PBEsol predicts that the band of the Si-O stretch of O bonded to Hf and Si (mixed with the Hf-O stretch of O bonded to Hf and Si; one mode per cell) at the reacting site before the step O-HfCl3* + H2 → O-HfHCl2* + HCl (earlier: HfCl4 binds at O-H and loses Cl as HCl) on α-cristobalite SiO2(101) with 4.9 single silanols per nm² (1.6 nm² cell) (remark: not checked against measurements) has an IR band intensity per simulation cell (electric field along the surface normal) of 310 km/mol. rev-vdW-DF2 predicts that the band of the bend of OH bonded to two Hf (the higher in wavenumber of 2 such; 2 modes per cell) at the reacting site before the step O-H* + Si(nPr)Cl3 → O-Si(nPr)Cl2* + HCl on HfO2(-111) (monoclinic, hydroxylated, terminal OH 2.3/nm², bridging OH 2.3/nm²) (1.3 nm² supercell) (remark: not checked against measurements) has an IR band intensity per simulation cell (electric field along the surface normal) of 1.4 km/mol. PBEsol predicts that the band of the umbrella of CH3 bonded to In (2 modes per cell) at the reacting site after the step InMe3 → InMe2* + Me* on pristine Ru(0001) (1.0 nm² supercell) (remark: not checked against measurements; the product may have lower forms) has an IR band intensity per simulation cell (electric field along the surface normal) of 12 km/mol. r2SCAN+rVV10 predicts that the band of the bend of CH bonded to two C and Ru (mixed with the C-C stretch of CH bonded to two C and Ru; the 2nd highest in wavenumber of 5 such; 2 modes per cell) at the reacting site after the step Si-H* + Ru(EtCp)(dmpd) → Si-Ru(EtCp)* + Hdmpd (dmpd = 2,4-dimethylpentadienyl) on hydrogen-terminated silicon (100)-(2×1) with one hydrogen atom at each end of every dimer (1.2 nm² supercell) (remark: not checked against measurements; the product may have lower forms) has an IR band intensity per simulation cell (electric field along the surface normal) of 0.3 km/mol. PBEsol gives the band of the symmetric Ru-O stretch of O bonded to three Cu and Ru (mixed with the antisymmetric Cu-O stretch of O bonded to three Cu and Ru; one mode per cell) at the reacting site after the step RuO4 → RuO3* + O* on pristine Cu(111) (0.9 nm² supercell) (remark: not checked against measurements; the product may have lower forms) an IR band intensity per simulation cell (electric field along the surface normal) of 1.7 km/mol. rev-vdW-DF2 gives the band of the C-H stretch of CH bonded to two C and Ru (4 modes per cell) at the reacting site after the step N-H* + Ru(EtCp)(dmpd) → N-Ru(EtCp)* + Hdmpd (dmpd = 2,4-dimethylpentadienyl) on β-Si3N4(0001) with 6.0 NH2 and 6.0 NH per nm² (1.5 nm² cell) (remark: not checked against measurements; the product may have lower forms) an IR band intensity per simulation cell (electric field along the surface normal) of 3.1 km/mol. PBEsol predicts that the band of the antisymmetric C-H stretch of CH3 bonded to Ga (4 modes per cell) at the reacting site before the step O-GaMe2* + H2O → O-GaMe(OH)* + CH4 (earlier: GaMe3 binds at O-H and loses Me as CH4) on amorphous InGaZnO4 surface with 6.9 OH groups per nm² (1.2 nm² supercell) (remark: not checked against measurements; one small patch, and a learned potential made the glass; noisy force constants) has an IR band intensity per simulation cell (electric field along the surface normal) of 11 km/mol. r2SCAN+rVV10 gives the band of the umbrella of CH3 bonded to three Mo (mixed with the antisymmetric deformation of CH3 bonded to three Mo; one mode per cell) at the reacting site after the step GaMe3 → GaMe2* + Me* on pristine Mo(110) (1.1 nm² supercell) (remark: not checked against measurements; the product may have lower forms) an IR band intensity per simulation cell (electric field along the surface normal) of 11 km/mol.